Computed values

compound & symmetry & case & method & remark & ε_⊥ (normal to the (10-10) plane) [%] \\
\hline
AgCu2Au & P3m1 & +1.2% biaxial strain in the (10-10) plane & PBEsol & doubtful & -1.149 \\
potassium lutetium sulfide & R-3m, rhombohedral & +3% (10-10) biaxial strain & r2SCAN & - & -1.550 \\
CNNb2 & R-3m, rhombohedral & -0.5% (10-10) biaxial strain & PBEsol & - & 0.336 \\